Simulation summary

Formula; Symmetry; Case; Theory; Result
GaAl2Pd3Zr3; Amm2, #38; ordered Amm2 structure with 50% unlike-atom pairs; DFT-PBEsol; "density of states within about 0.4 eV of the Fermi level 0.518 states/eV per atom; energy relative to the Amm2 order with 33% unlike pairs -0.170 meV/atom"
Ga2Hf5Si3; R-3m, #166; -; DFT-PBEsol; density of states within about 0.2 eV of the Fermi level 0.477 states/eV per atom